{"formula": "BiO2", "sg": "C2/c", "xc": "PBEsol", "Voigt–Reuss–Hill shear modulus [GPa]": 44.60, "Young's modulus E in the Hill approximation [GPa]": 114.3, "νH": 0.282, "longitudinal wave velocity of the polycrystalline aggregate [km/s]": 3.941, "polycrystalline shear wave velocity [km/s]": 2.173}
{"formula": "TiPdGe", "sg": "Pnma", "case": "(100) plane strained biaxially by -0.5%", "xc": "LDA", "DOS within ~0.4 eV of EF [states/eV per atom]": 0.441, "energy relative to the unstrained structure [meV/atom]": 0.725, "direction-averaged in-plane stress σip (positive for tension) [GPa]": -1.543}
{"formula": "AlGeTe₃", "sg": "P3̄1m", "case": "keeping the InGeTe₃ lattice", "xc": "evGW0@r²SCAN", "computed direct band gap [eV]": 1.805}
{"formula": "LuHBrI", "sg": "P3m1", "xc": "revPBE0", "computed band-gap energy [eV]": 4.87}